[DD-PBE0 on HSE06 geometries] 4H-carborundum (space group P6_3mc), Si–Cl defect pair (Si_C–Cl_C), 4H polytype, charge +2, spin 1/2, on the hexagonal site of C and the quasi-cubic site of C, about Cs symmetry, nucleus: Si with 4 C at 1.88 to 1.92 Å and 1 Si at 2.62 Å, 2.62 Å from the atom with the most spin: spin-up minus spin-down electron count in the atom's Voronoi cell = 0.055 electrons
[r2SCAN with semicore states] amorphous In-Ga-O with In:Ga = 1:2, O atom (bonded to 2 In and 2 Ga at 1.91 to 2.27 Å), non-defective cell, melt-quench realization 7 (remark: such values missed their lab check; a learned potential made the glass): ¹⁷O QCC (C_Q) = -3.32 MHz
[rev-vdW-DF2] AlH2Cl* → AlHCl* + H* on η2-CuAl(001) (Al/Cu-terminated, axis convention b < c < a) (remark: this method missed its lab check): barrier height from the adsorbed reactant to the transition state = 0.70 eV, Ea,app (from the gas-phase reactant) = -1.40 eV
[GGA-PBEsol] α-quartz SiO2(10-10) (7.6 vicinal silanols nm⁻²), band of the O-H stretch of hydrogen-bonded OH bonded to Hf and Si (the higher in wavenumber of 2 such; one mode per cell) at the reacting site after the step O-H* + HfCl4 → O-HfCl3* + HCl, 1.3 nm² surface cell (remark: not checked against measurements; the product may have lower forms; rough, from few k-points): infrared band strength per cell, summed over the two in-plane axes = 43 km/mol
[r²SCAN] substitutional In on the Ta site in amorphous Ru37Ta37N26, averaged over sites (remark: a learned potential made the glass): QTAIM charge of In = 0.82 e, atoms-in-molecules (AIM) volume of In = 15.2 Å^3, atomic magnetic moment of In = 0 μ_B, shortest interatomic distance from In = 2.31 Å
[rev-vdW-DF2] clean (111) surface of iridium, band of the skeletal bend at N bonded to two C and two Ir (mixed with the rock of CH3 bonded to N; the highest in wavenumber of 3 such; one mode per cell) at the reacting site after the step Hf(NMe2)4 → Hf(NMe2)3* + NMe2*, 1.0 nm² surface cell (remark: not checked against measurements; the product may have lower forms): IIR per cell (E ⊥ surface) = 0.1 km/mol
[r2SCAN+rVV10] SiMe3Cl adsorbed on bare zinc-blende ZnS(110), molecularly adsorbed at 0.82 per nm²: Bader charge on the adsorbate (net, positive for electron loss) = 0.05 e, ΔE_vac on adsorption = -0.93 eV
[r2SCAN+rVV10] Cl-covered Ru(10-10) (6.5 Cl atoms per nm² on the terrace), etch step *RuCl3 + *Cl → RuCl4(g) (the Ru is an adatom, and takes Cl from the terrace), 0.92 nm² supercell (remark: its electronic state is in doubt; r2SCAN+rVV10's magnetism here may be an artefact): ruthenium-chlorine distance in the transition-state geometry, for the bond that forms = 2.48 Å, Ru–Cl distance at the saddle point, shorter of two bonds broken by the reaction = 2.69 Å, Ru–Cl distance at the saddle point, longer of two bonds broken by the reaction = 3.69 Å, lower-bound estimate of the imaginary harmonic frequency at the transition state = 56 cm-1
[r2SCAN+rVV10 on rev-vdW-DF2 geometries] clean rutile TiO2(110), ordered monolayer of the phosphonic acid C11H25O4P (R-PO(OH)2 → RPO3H* + H*, R = 11-hydroxyundecyl, H* on a surface anion), coverage 5.23 molecules nm⁻², 2 per surface cell (remark: this kind of calculation missed its lab check; sensitive to the slab's thickness; such changes were mostly too negative; not every molecule is bonded to the surface; protons moved, so the layer isn't quite the equation's product): Φ_coated − Φ_uncoated (step in E_vac at zero band bending) = -0.22 eV
[r2SCAN+rVV10] CaF2 (111) surface, top Ca atom (originally bonded to 7 F) carrying 1 CO, 1.52 nm² supercell: QTAIM charge of the Ca atom = 1.69 e, Σq_Bader over the ligands = 0.01 e, displacement of the Ca atom away from the surface = 0.04 Å, shortest Ca-surface bond distance, d_min = 2.35 Å, CN of Ca to the surface (remaining bonds, excluding ligands) = 7
[HSE] alpha-aluminum(III) oxide, Mg–Hf defect pair (Mg_Al–Hf_Al), charge +1, spin 1/2, about C1 symmetry, nucleus: O with 4 Al at 1.89 to 2.07 Å, 2.37 Å from the atom with the most spin: p contribution to the site's PAW-sphere spin magnetisation = 0.257 electrons
[transition-state theory with Eckart tunneling on CCSD(T)//ωB97X-D3(BJ)] Ru(CO)3 + HF → RuHF(CO)3 (gas phase, oxidative addition) (remark: the same calculation in ωB97M-V missed its lab check on rates; overstated, as the saddle lies below the reactants; may be far slower at low pressure; its basis overbinds saddles with such heavy atoms, so the barrier is probably too low): common logarithm of the high-pressure limiting rate coefficient in cm³ molecule⁻¹ s⁻¹ at 100 °C = -12.6, common logarithm of the high-pressure limiting rate coefficient in cm³ molecule⁻¹ s⁻¹ at 200 °C = -12.7, common logarithm of the high-pressure limiting rate coefficient in cm³ molecule⁻¹ s⁻¹ at 300 °C = -12.7, common logarithm of the high-pressure limiting rate coefficient in cm³ molecule⁻¹ s⁻¹ at 400 °C = -12.8
[r²SCAN] rutile tin(IV) oxide (space group P4_2/mnm), Be interstitial defect (Be_i), in the lowest-energy configuration along its migration path (remark: not checked against measurements): ΔV_rel (q = +2, EF = EV) = 3.4 Å^3, defect relaxation volume in charge state +2 at EF = E_CBM = 20.5 Å^3
[HSE06 ΔSCF on r2SCAN geometries] amorphous In-Ga-Zn-O (In:Ga:Zn = 1:2:1), In atom (with a share of the trapped electrons; neighbours O at 2.08, 2.19, 2.31 and 2.38 Å; nearest metal Ga at 2.71 Å; 3.11 Å from the defect) at an O vacancy holding one H (charge -1; as H on metal; the missing O was bonded to 1 In and 2 Ga; nearest metals Ga at 1.9 Å, In at 2.0 Å, Ga at 2.5 Å, Zn at 2.7 Å and In at 3.1 Å) (remark: not checked against measurements; a learned potential made the glass; metals trap two of the electrons, and in HSE06 such forms are almost never as stable as charge +1; includes a lasting rearrangement of the glass; without the cell's charged background, about 0.2 eV higher per unit of positive charge): In 3d chemical shift in binding energy, referenced to the average of all In sites in the defect-free film = -0.31 eV
[TASK] interstitial O near the interface of SiO2 on the polar faces of Al0.25Ga0.75N, 0.5 Å into the amorphous SiO2 from interface 2, the N face, (000-1), of Al0.25Ga0.75N against SiO2, bonded to 1 Ga + 1 Si at charge +2, bonded to 1 Ga + 1 Si at charge -2 (remark: one site in one model; includes a wider rearrangement of the stack; the defect moves or rebonds away from this site; not converged with the cell's size; the same calculation in HSE06 missed its lab check): effective electron correlation energy, U_eff, of the defect in charge state +1 = 0.03 eV
[PBEsol ΔSCF on r2SCAN+rVV10 geometries] Mo(110)-(2×1) with 0.5 ML of O in threefold hollow sites, surface O atom (bonded to 3 Mo, and to Hf of the adsorbate; 0.2 Å above the adsorbate-free surface's top heavy atom) beside intact adsorbed HfCp2Cl2, at a coverage of 0.89/nm² (remark: its lab check passed, but had no case like this): BE(O 1s) relative to the Fermi edge with single-line experimental calibration = 530.98 eV
[PBE0-D3(BJ)//ωB97X-D3(BJ)] MoBr4 + CH4 → MoH(CH3)Br4 (gas phase, oxidative addition) (remark: the same calculation in ωB97M-V missed its lab check on transition metals' reaction enthalpies): molar reaction enthalpy ΔrH at T = 298 K = 202.1 kJ mol⁻¹
[DD-r2SCAN] monoclinic gallium sesquioxide, S–Be defect pair (S_O–Be_Ga), lowest-energy configuration for each charge state (remark: not checked against measurements): lowest of the three principal elastic dipole components, charge +1, Fermi level pinned to the VBM (positive = lattice dilation) = -7.9 eV, intermediate principal value of the force dipole tensor (elastic dipole, positive for dilation of the crystal) in the +1 charge state, EF at the valence band top = 4.3 eV, largest principal value of the elastic dipole tensor in charge state +1 with the Fermi level at the VBM (positive for lattice expansion) = 13.4 eV
[r2SCAN-D4/SMD//B3LYP-D4 with no outer waters] the aqueous equilibrium [Mo(H2O)6]³⁺ + C2H3O2⁻ ⇌ [Mo(C2H3O2)(H2O)5]²⁺ + H2O, ligand, in any protonation state: acetate (remark: the same calculation in ωB97M-V/SMD missed its lab check; the method's mean absolute error on like measurements is 10.1 log units): log₁₀ K_bind (25 °C) = 15.2
[r2SCAN molecular dynamics] clean Al(110) + 4.4 O/nm², recoil ejection of AlO from the surface, recoil of 11.85 eV along the outward normal given to the entire AlO group with the ligands it shares with neighbours, 1 Al–Al, 3 Al–O and 1 O–Al bonds to the surface, Al 0.94 Å beneath the top atom, cell area 0.90 nm², 0 K, one trajectory, leaving fragment counted as the kicked atoms and ligands that stayed on, excluding any that detached: μ of the departing fragment within its integration spheres at 7.54 fs = 0.00 μ_B, μ of the departing fragment within its integration spheres at 16.08 fs = 0.00 μ_B, μ of the departing fragment within its integration spheres at 26.17 fs = 0.13 μ_B, μ of the departing fragment within its integration spheres at 40.06 fs = 0.28 μ_B, μ of the departing fragment within its integration spheres at 62.56 fs = 0.00 μ_B, μ of the departing fragment within its integration spheres at 83.57 fs = 0.00 μ_B
[LAK on r2SCAN geometries] V-substituted SnO2 (P42/mnm, Sn-site dopant fraction x = 4.17%, N_V = 1.1×10²¹ cm⁻³), periodic dopants in charge state q = 0, undoped lattice parameters from r2SCAN, w/o SOC (remark: not checked against measurements): mean energy of the lowest majority-spin V d level in the conduction band above the valence band edge = 2.39 eV, lower edge of the lowest majority-spin V d band in the conduction band relative to the VBM = 2.25 eV, lowest majority-spin V d CB resonance, upper edge above Ev = 2.51 eV, degree of filling of the lowest majority-spin vanadium d impurity level in the conduction band = 0.0 %, PDOS weight on V of the lowest majority-spin V-d conduction-band level = 83 %
[r²SCAN] alpha-quartz germanium(IV) oxide (space group P3_121), S atom occupying an O lattice site (S_O), net magnetization 0 μB (q = +2), 1 μB (q = +1), metastable geometry for q = +1 (remark: it has rearranged away from the named sites; the same atoms are lower as another defect): mass-weighted displacement ΔQ between charge states +2 and +1 = 7.89 amu^½ Å, largest atom displacement on changing charge state, +2/+1 = 0.47 Å
[DD-PBE0 on r2SCAN geometries] isolated Ga atom dissolved in compacted a-SiO2, in charge state +1, EF = (E_VBM + E_CBM)/2, averaged over the most favourable site per cell (remark: not checked against measurements; the glass is a bond-switching model): dissolution energy with respect to a free Ga atom = -2.12 eV
[binary-encounter-Bethe (BEB) theory on G0W0 levels//ωB97X-D3(BJ)] gaseous Co(MeCp)H, name: hydrido(methylcyclopentadienyl)cobalt (remark: not checked against measurements): total electron impact ionisation cross-section at 70 eV = 18.0 Å², total electron impact ionisation cross-section at 100 eV = 17.9 Å², total electron impact ionisation cross-section at 200 eV = 14.8 Å², total electron impact ionisation cross-section at 500 eV = 9.12 Å², total electron impact ionisation cross-section at 1000 eV = 5.65 Å²
[r2SCAN+rVV10] short-circuited Pt(111)/wurtzite Al0.67Sc0.33N(0001)/Pt(111) capacitor, 8 cation planes thick, ordered alloy with zigzag chains of the rarer cation, fcc Pt strained to fit the film, abrupt single-domain model, with Hf in place of all the outermost cations at its top interface, polarized toward the top interface, at the interface that the polarization points away from (remark: not checked against measurements): areal density of N(film)–Pt(electrode) contacts = 10.9 per nm², min. contact length (film N to electrode Pt) = 2.10 Å, average N(film)–Pt(electrode) contact distance = 2.13 Å, areal density of Sc(film)–Pt(electrode) contacts = 14.5 per nm², min. contact length (film Sc to electrode Pt) = 2.65 Å, average Sc(film)–Pt(electrode) contact distance = 3.30 Å
[r²SCAN] amorphous In-Ga-Zn oxide (In:Ga:Zn = 1:1:2), Ga atom (bonded to 4 O; 3.59 Å from the defect) at interstitial H (charge -1; as H on metal; nearest metals Zn at 1.7 Å, In at 2.0 Å, In at 2.8 Å, Zn at 3.1 Å and Ga at 3.4 Å) (remark: such values missed their lab check; a learned potential made the glass; usually not the lowest form at this charge): NQCC C_Q for Ga-71 = -17.8 MHz, asymmetry parameter η of the electric field gradient tensor = 0.58
[PBE0-D3(BJ)//ωB97X-D3(BJ)] protonolysis reaction RuF5 + CH3CH(CH3)OH → Ru(CH3CH(CH3)O)F4 + HF in the gas phase (remark: the same calculation in ωB97M-V missed its lab check on activation energies; the saddle lies below the separated products): ΔH_act at 298 K (quartet PES, separated reactants as zero) = -94.8 kJ mol⁻¹
[r2SCAN+rVV10] GaMe3 adsorbed on GaN(0001), with three Cl for every four top Ga atoms, molecularly adsorbed at 0.95 per nm² (remark: partly dissociated, with a bond stretched by over 18%; the slab has an unscreened polarization field; at best metastable, as a reacted form is lower in r2SCAN+rVV10; a bond of the surface opens): Bader charge on the adsorbate (net, positive for electron loss) = 0.32 e, ΔE_vac on adsorption = -0.75 eV
[detailed balance with unit sticking on rev-vdW-DF2] adsorbed Al(Me-amd)I2 on NiAl(110) with Al/Ni termination, Me-amd: N,N'-dimethylacetamidinate (remark: this method missed its lab check on binding energies; some starts fell apart, so it may be short-lived): log10 of the thermal desorption rate constant k_des in s⁻¹ at 200 °C = 2.5
[r²SCAN] monoclinic HfO2 (space group P21/c), S on O's site next to Ta on Hf's site, charge +1, on the O site with 3 Hf at 2.04 to 2.14 Å: Bader charge on a single O atom at 4.9 Å from the defect centre = -1.34 e
[r2SCAN with HSE06 band edges + a hydrogenic model with r2SCAN's band mass] ordered Mg0.5Zn0.5O (space group Pmc2_1), B atom occupying an O lattice site (B_O), chemically ordered alloy, host site 2a with 2 Mg/2 Zn coordination, d_avg = 1.98 Å, in the growth limit that most favors the defect, μ_B = -2.01 eV and μ_O = -3.28 eV vs. the elements (remark: the host itself is unstable; the chemical potentials are unsure; not checked against measurements): defect formation energy ΔHD,q (q = 0, EF = EV) = 6.63 eV
[GGA-PBEsol] WC (tungsten monocarbide) (space group P-6m2), WC-type, uniaxial compression along [2-1-10], other stress components relaxed: compressive Cauchy stress at a compressive strain of 0.8% = 5.19 GPa, compressive Cauchy stress at a compressive strain of 2% = 13.6 GPa, compressive Cauchy stress at a compressive strain of 4% = 29.4 GPa, compressive Cauchy stress at a compressive strain of 6% = 47.5 GPa, compressive Cauchy stress at a compressive strain of 8% = 68.6 GPa, compressive Cauchy stress at a compressive strain of 10% = 92.4 GPa